r2SCAN shifted to the HSE06 gap run on EuCm3(PO4)4 in Cm, monoclinic finished: direct absorption edge (α = 1 μm⁻¹) = 2.92 eV, calculated onset–gap separation (E_onset − E_gap) = 0.02 eV, direct absorption edge (α = 10 μm⁻¹) = 2.99 eV, absorption coefficient at 589 nm from direct transitions = 0.00 per μm, η_max of an ideal 0.5 μm thick solar cell (direct transitions only) = 5.1 %
r2SCAN+U shifted to the HSE06 gap run on copper manganese oxide Cu5Mn2O10 in P-1, triclinic finished: direct absorption edge (α = 1 μm⁻¹) = 2.80 eV, calculated onset–gap separation (E_onset − E_gap) = 0.01 eV, direct absorption edge (α = 10 μm⁻¹) = 2.90 eV, absorption coefficient at 589 nm from direct transitions = 0.00 per μm, η_max of an ideal 0.5 μm thick solar cell (direct transitions only) = 6.9 %
r2SCAN shifted to the HSE06 gap run on strontium bismuth gallium oxide Sr3BiGaO6 in P21/c, monoclinic finished: direct absorption edge (α = 1 μm⁻¹) = 3.99 eV, calculated onset–gap separation (E_onset − E_gap) = 0.52 eV, direct absorption edge (α = 10 μm⁻¹) = 4.15 eV, absorption coefficient at 589 nm from direct transitions = 0.00 per μm, η_max of an ideal 0.5 μm thick solar cell (direct transitions only) = 0.0 %
r2SCAN shifted to the HSE06 gap run on BaZnOS in Pca21 finished: direct absorption edge (α = 1 μm⁻¹) = 3.10 eV, calculated onset–gap separation (E_onset − E_gap) = 0.04 eV, direct absorption edge (α = 10 μm⁻¹) = 4.05 eV, absorption coefficient at 589 nm from direct transitions = 0.00 per μm, η_max of an ideal 0.5 μm thick solar cell (direct transitions only) = 3.4 %
r2SCAN+rVV10 shifted to the HSE06 gap run on Rb(H2)(SeH) in Pmc21, orthorhombic finished: direct absorption edge (α = 1 μm⁻¹) = 4.58 eV, calculated onset–gap separation (E_onset − E_gap) = 0.25 eV, direct absorption edge (α = 10 μm⁻¹) = 4.84 eV, absorption coefficient at 589 nm from direct transitions = 0.00 per μm, η_max of an ideal 0.5 μm thick solar cell (direct transitions only) = 0.0 %
r2SCAN shifted to the HSE06 gap run on radium strontium gallium oxide RaSrGa4O8 in Imm2, orthorhombic finished: direct absorption edge (α = 1 μm⁻¹) = 4.87 eV, calculated onset–gap separation (E_onset − E_gap) = 0.04 eV, direct absorption edge (α = 10 μm⁻¹) = 5.43 eV, absorption coefficient at 589 nm from direct transitions = 0.00 per μm, η_max of an ideal 0.5 μm thick solar cell (direct transitions only) = 0.0 %
r2SCAN+rVV10 shifted to the HSE06 gap run on C4H8Cl2NpO3 in C2/c, monoclinic finished: direct absorption edge (α = 1 μm⁻¹) = 3.41 eV, calculated onset–gap separation (E_onset − E_gap) = 0.37 eV, direct absorption edge (α = 10 μm⁻¹) = 3.55 eV, absorption coefficient at 589 nm from direct transitions = 0.00 per μm, η_max of an ideal 0.5 μm thick solar cell (direct transitions only) = 1.5 %
r2SCAN shifted to the HSE06 gap run on Li4DyTm3S8 in R-3m (remark: 4f levels left out) finished: direct absorption edge (α = 1 μm⁻¹) = 3.97 eV, calculated onset–gap separation (E_onset − E_gap) = 1.05 eV, direct absorption edge (α = 10 μm⁻¹) = 4.03 eV, absorption coefficient at 589 nm from direct transitions = 0.00 per μm, η_max of an ideal 0.5 μm thick solar cell (direct transitions only) = 0.1 %
r2SCAN+rVV10 shifted to the HSE06 gap run on ErCl3 in C2/m (remark: 4f levels left out) finished: direct absorption edge (α = 1 μm⁻¹) = 6.41 eV, calculated onset–gap separation (E_onset − E_gap) = 0.36 eV, direct absorption edge (α = 10 μm⁻¹) = 6.64 eV, absorption coefficient at 589 nm from direct transitions = 0.00 per μm, η_max of an ideal 0.5 μm thick solar cell (direct transitions only) = 0.0 %
r2SCAN shifted to the HSE06 gap run on Cu4O(AsO4)2 in Pnma finished: direct absorption edge (α = 1 μm⁻¹) = 3.49 eV, calculated onset–gap separation (E_onset − E_gap) = 0.05 eV, direct absorption edge (α = 10 μm⁻¹) = 3.56 eV, absorption coefficient at 589 nm from direct transitions = 0.00 per μm, η_max of an ideal 0.5 μm thick solar cell (direct transitions only) = 1.3 %
r2SCAN shifted to the HSE06 gap run on Gd4Si2O7Se3 in I41/amd, tetragonal finished: direct absorption edge (α = 1 μm⁻¹) = 3.21 eV, calculated onset–gap separation (E_onset − E_gap) = 0.15 eV, direct absorption edge (α = 10 μm⁻¹) = 3.86 eV, absorption coefficient at 589 nm from direct transitions = 0.00 per μm, η_max of an ideal 0.5 μm thick solar cell (direct transitions only) = 2.7 %
r2SCAN+rVV10 shifted to the HSE06 gap run on C4H8AgFN8 in P-1, triclinic finished: direct absorption edge (α = 1 μm⁻¹) = 5.24 eV, calculated onset–gap separation (E_onset − E_gap) = 0.12 eV, direct absorption edge (α = 10 μm⁻¹) = 5.27 eV, absorption coefficient at 589 nm from direct transitions = 0.00 per μm, η_max of an ideal 0.5 μm thick solar cell (direct transitions only) = 0.0 %
r2SCAN shifted to the HSE06 gap run on double perovskite Ca2MgTeO6 finished: direct absorption edge (α = 1 μm⁻¹) = 5.57 eV, calculated onset–gap separation (E_onset − E_gap) = 0.39 eV, direct absorption edge (α = 10 μm⁻¹) = 5.87 eV, absorption coefficient at 589 nm from direct transitions = 0.00 per μm, η_max of an ideal 0.5 μm thick solar cell (direct transitions only) = 0.0 %
r2SCAN shifted to the HSE06 gap run on Ba(IO3)2 in C2/c finished: direct absorption edge (α = 1 μm⁻¹) = 5.12 eV, calculated onset–gap separation (E_onset − E_gap) = 0.09 eV, direct absorption edge (α = 10 μm⁻¹) = 5.18 eV, absorption coefficient at 589 nm from direct transitions = 0.00 per μm, η_max of an ideal 0.5 μm thick solar cell (direct transitions only) = 0.0 %
r2SCAN shifted to the HSE06 gap run on TlBC4N4 in I41/a finished: direct absorption edge (α = 1 μm⁻¹) = 6.26 eV, calculated onset–gap separation (E_onset − E_gap) = 0.06 eV, direct absorption edge (α = 10 μm⁻¹) = 6.33 eV, absorption coefficient at 589 nm from direct transitions = 0.00 per μm, η_max of an ideal 0.5 μm thick solar cell (direct transitions only) = 0.0 %
r2SCAN+rVV10 shifted to the HSE06 gap run on rubidium potassium indium chloride RbKIn2Cl4 in P2/m, monoclinic finished: direct absorption edge (α = 1 μm⁻¹) = 4.00 eV, calculated onset–gap separation (E_onset − E_gap) = 0.45 eV, direct absorption edge (α = 10 μm⁻¹) = 4.29 eV, absorption coefficient at 589 nm from direct transitions = 0.00 per μm, η_max of an ideal 0.5 μm thick solar cell (direct transitions only) = 0.2 %
r2SCAN+rVV10 shifted to the HSE06 gap run on potassium thallium gallium chloride K2TlGaCl4 in P2/m, monoclinic finished: direct absorption edge (α = 1 μm⁻¹) = 4.48 eV, calculated onset–gap separation (E_onset − E_gap) = 0.14 eV, direct absorption edge (α = 10 μm⁻¹) = 4.98 eV, absorption coefficient at 589 nm from direct transitions = 0.00 per μm, η_max of an ideal 0.5 μm thick solar cell (direct transitions only) = 0.0 %
r2SCAN+rVV10 shifted to the HSE06 gap run on potassium lanthanum scandium sulfide K3La2ScS6 in C2/m, monoclinic finished: direct absorption edge (α = 1 μm⁻¹) = 3.63 eV, calculated onset–gap separation (E_onset − E_gap) = 0.37 eV, direct absorption edge (α = 10 μm⁻¹) = 3.77 eV, absorption coefficient at 589 nm from direct transitions = 0.00 per μm, η_max of an ideal 0.5 μm thick solar cell (direct transitions only) = 0.8 %
r2SCAN shifted to the HSE06 gap run on RbBePO4 in Pna21 finished: direct absorption edge (α = 1 μm⁻¹) = 8.39 eV, calculated onset–gap separation (E_onset − E_gap) = 1.32 eV, direct absorption edge (α = 10 μm⁻¹) = 9.08 eV, absorption coefficient at 589 nm from direct transitions = 0.00 per μm, η_max of an ideal 0.5 μm thick solar cell (direct transitions only) = 0.0 %
r2SCAN shifted to the HSE06 gap run on M-type LuTaO4 in C2/c finished: direct absorption edge (α = 1 μm⁻¹) = 6.00 eV, calculated onset–gap separation (E_onset − E_gap) = 0.25 eV, direct absorption edge (α = 10 μm⁻¹) = 6.22 eV, absorption coefficient at 589 nm from direct transitions = 0.00 per μm, η_max of an ideal 0.5 μm thick solar cell (direct transitions only) = 0.0 %
r2SCAN shifted to the HSE06 gap run on lanthanum neodymium oxide LaNd3O6 in R-3, rhombohedral (remark: 4f levels left out) finished: direct absorption edge (α = 1 μm⁻¹) = 5.44 eV, calculated onset–gap separation (E_onset − E_gap) = 0.43 eV, direct absorption edge (α = 10 μm⁻¹) = 6.11 eV, absorption coefficient at 589 nm from direct transitions = 0.00 per μm, η_max of an ideal 0.5 μm thick solar cell (direct transitions only) = 0.0 %
r2SCAN+rVV10 shifted to the HSE06 gap run on CsRbGeOSeS in C2/m, monoclinic finished: direct absorption edge (α = 1 μm⁻¹) = 3.86 eV, calculated onset–gap separation (E_onset − E_gap) = 0.18 eV, direct absorption edge (α = 10 μm⁻¹) = 4.82 eV, absorption coefficient at 589 nm from direct transitions = 0.00 per μm, η_max of an ideal 0.5 μm thick solar cell (direct transitions only) = 0.2 %
r2SCAN shifted to the HSE06 gap run on TlTiWO5F in Ima2, orthorhombic finished: direct absorption edge (α = 1 μm⁻¹) = 4.40 eV, calculated onset–gap separation (E_onset − E_gap) = 0.07 eV, direct absorption edge (α = 10 μm⁻¹) = 4.53 eV, absorption coefficient at 589 nm from direct transitions = 0.00 per μm, η_max of an ideal 0.5 μm thick solar cell (direct transitions only) = 0.0 %
r2SCAN shifted to the HSE06 gap run on FrGaHP3O10 in C2, monoclinic finished: direct absorption edge (α = 1 μm⁻¹) = 7.72 eV, calculated onset–gap separation (E_onset − E_gap) = 0.96 eV, direct absorption edge (α = 10 μm⁻¹) = 8.65 eV, absorption coefficient at 589 nm from direct transitions = 0.00 per μm, η_max of an ideal 0.5 μm thick solar cell (direct transitions only) = 0.0 %